DFT results

| Compound | Symmetry | Method | Result |
|---|---|---|---|
| P2TeS6 | No. 146 | r2SCAN+rVV10 | volume per atom 23.6 Å3/atom |
| K6GaAs3 | No. 11 | r2SCAN+rVV10 | closest Ga–As contact distance 2.39 Å; nearest-neighbour spacing d(K–K) 3.22 Å; closest K–As contact distance 3.29 Å |
| BaPtAs | No. 109 | r2SCAN+rVV10 | imaginary dielectric function ε_2 (interband only) at 0.5 eV 16; imaginary dielectric function ε_2 (interband only) at 0.75 eV 25; imaginary dielectric function ε_2 (interband only) at 1 eV 14; imaginary dielectric function ε_2 (interband only) at 1.25 eV 13; imaginary dielectric function ε_2 (interband only) at 1.5 eV 15; imaginary dielectric function ε_2 (interband only) at 2 eV 12 |
| tetragonal germanium monoarsenide | - | r²SCAN | absorption cross section per particle volume (C_abs/V) for a small sphere immersed in water, 400 to 700 nm 7.1 μm²/μm³; absorption cross section per particle volume (C_abs/V) for a small sphere immersed in water, 700 to 1350 nm 3.0 μm²/μm³ |
| CsTl5Br6 | C2/m | r2SCAN+rVV10 | electron effective mass m* 0.47 mₑ |
| NiPd4Pt2 | No. 65 | r²SCAN | total magnetic moment per atom 0.30 μB per atom |
| Fe3Co2Ni3 | No. 71 | r²SCAN | closest Fe–Co contact distance 2.46 Å; closest Co–Ni contact distance 2.49 Å; closest Fe–Ni contact distance 2.49 Å |
| Ti2VCoIr2Al2 | No. 115 | r²SCAN | magnetic moment on the vanadium atom 2.11 Bohr magnetons; magnetic moment on the cobalt atom 1.47 Bohr magnetons |
| CsLiBaI4 | No. 11 | r2SCAN+rVV10 | calculated energy gap 3.79 eV |
| Zr2AsP | No. 160 | r²SCAN | Zr 4d partial density of states at the Fermi level per eV per Zr atom 0.30; As 4s partial density of states at the Fermi level per eV per As atom 0.002; As 4p partial density of states at the Fermi level per eV per As atom 0.019; P 3p partial density of states at the Fermi level per eV per P atom 0.014 |
| Ca2SnSbO6 | No. 11 | r²SCAN | volume per atom 12.8 Å3/atom |
| Fe(CF3SO3)2·6H2O | P-1 | r2SCAN+U+rVV10 | S 3p PDOS per atom integrated over occupied states 1.3; occupied S 3p band center relative to the valence band maximum -7.91 eV; O 2p PDOS per atom integrated over occupied states 4.9; occupied O 2p band center relative to the valence band maximum -5.42 eV; F 2p PDOS per atom integrated over occupied states 4.9; occupied F 2p band center relative to the valence band maximum -7.28 eV |